Calculated properties

At the r2SCAN+rVV10 level, a single Ru adatom on Au(111) under 3% of biaxial compression shows an adatom–Au bond length (shortest) at the most stable site of 2.59 Å, a h_ad at the global-minimum site (zero at the clean surface's outermost atom) of 1.88 Å, a Bader charge at the most stable site of 0.47 e and an abs(m_s) of the adatom from Hirshfeld partitioning, lowest-energy adsorption site of 2.80 μB.